First-principles data

| compound | space group | functional | result |
|---|---|---|---|
| BaAuHF₆ | #2 | r2SCAN meta-GGA | mean Bader charge (Ba) 1.78 e; mean Bader charge (Au) 1.53 e; mean Bader charge (H) 0.74 e; mean Bader charge (F) -0.67 e |
| Er3Ga5O12 | Ia-3d | r2SCAN meta-GGA | bulk modulus 183 GPa |